crystal  symmetry  method  result
ordered Ge2.5Si0.5N4  R-3m  PET-MAD-S 1.6 (machine-learned potential)  elastic constant C44 158.3 GPa; Poisson's ratio (Hill average) 0.202; Vickers hardness (empirical estimate) 27.40 GPa; longitudinal speed of sound in a polycrystal 8.828 km/s; transverse speed of sound in a polycrystal 5.394 km/s; elastic Debye temperature 835.2 K
ZnHfSc2  P4/mmm  PET-MAD-S 1.6 (machine-learned potential)  elastic constant C44 60.39 GPa; Poisson's ratio (Hill average) 0.264; longitudinal speed of sound in a polycrystal 4.287 km/s; transverse speed of sound in a polycrystal 2.429 km/s; elastic Debye temperature 291.5 K